Simulation summary

crystal	space group	system	method	remark	result
SrTaNiAs$_{2}$	#22	-	HSE	-	DOS near E$_{F}$ (about ±0.4 eV) 0.497 states/eV per atom; G$_{H}$ 27.71 GPa; isotropic Young's modulus in the Voigt–Reuss–Hill (VRH) scheme 74.27 GPa; elastic constant C$_{11}$ 132.3 GPa; elastic constant C$_{12}$ 66.77 GPa; elastic constant C$_{13}$ 51.57 GPa
Ir3Co4	R-3m	-	r2SCAN+rVV10	-	volume 12.5 Å³/atom
BaCdS$_{2}$	#62	(001) facet, 6.9 Å thick film	HISS	-	calculated band gap 3.56 eV
K$_{2}$HgSnSe$_{4}$	#121	In incorporated on the Hg sublattice, 1 in every 4 substituted	r²SCAN	-	a-axis lattice constant 8.114 angstrom; cell length c 7.052 angstrom; mean distance between the dopant and its 4 nearest neighbours 2.627 angstrom; volume change per atom -0.162 %
ZrPtNi$_{3}$Pd	#160	-	DFT-LDA	-	volume 13.1 Å³/atom
ScMnAsO	#129	Cd incorporated on the Sc sublattice, 1 in every 8 substituted	HSE	doubtful: it includes the strain energy of another functional's geometry	substitutional energy 4.55 eV
Fr$_{2}$MoAgBr$_{6}$	#225	Rb incorporated on the Fr sublattice, 1 in every 8 substituted	GGA-PBEsol	-	substitutional energy 0.09 eV
Pd$_{5}$SnGe	#123	neutral Pd vacancy (12-fold site), 28-atom host supercell, chemical potentials taken from the elemental phases	PET-MAD-S 1.6 (machine-learned potential)	-	E$_{form}$ 1.04 eV
Sc$_{2}$InAlN$_{4}$	#99	-	r2SCAN+D3(BJ)	-	effective mass of electrons 0.30 mₑ
In$_{4}$N$_{3}$P	#156	neutral N vacancy (site 2 of 3), supercell size: 32 atoms	r2SCAN+SOC	-	DOS near E$_{F}$ (about ±0.4 eV) 0.130 states/eV per atom
Zr$_{4}$RhGa	#97	(100) facet, 6.6 Å thick film	GGA-PBEsol	-	work function 3.56 eV
NbGe2	P3212	Mn substituting for Nb, 1 in 9	GGA-PBEsol	doubtful	M$_{tot}$ per cell 1.924 μ_B
Ti2AlC MAX phase	P63/mmc	-	PET-OMat-S (machine-learned potential)	-	volume 14.0 Å³/atom
VRh$_{5}$	#65	(010) facet, 11.2 Å thick film	HSE	-	work function 4.62 eV
Nb$_{2}$Cu$_{4}$AlGa	#123	-	BEEF-vdW	-	DOS near E$_{F}$ (about ±0.4 eV) 0.539 states/eV per atom; alloy formation enthalpy from the P4/mmm parent compounds NbCu$_{2}$Al and NbCu$_{2}$Ga 0.652 meV/atom
Ta$_{3}$V$_{3}$O$_{13}$	#8	S incorporated on the O sublattice (site 12 of 13), 1 in every 26 substituted	GGA-PBEsol	doubtful: it relaxed to a cell whose proportions differ from the given one's by over 8%	M$_{tot}$ per cell 8 μ_B; highest spin magnetic moment among all atomic sites 1.165 μ_B